{"compound": "wurtzite BP", "space_group": "P63mc", "system": "holes", "method": "r²SCAN+SOC", "S (300 K, doping 1e+18 cm⁻³) [μV/K]": 435, "S (300 K, doping 1e+19 cm⁻³) [μV/K]": 246, "S (300 K, doping 1e+20 cm⁻³) [μV/K]": 90}
{"compound": "Hf5CuSb3", "space_group": "P63/mcm, #193", "method": "r2SCAN", "average vibrational frequency of the hafnium atoms [cm-1]": 115, "average vibrational frequency of the copper atoms [cm-1]": 157, "average vibrational frequency of the antimony atoms [cm-1]": 145}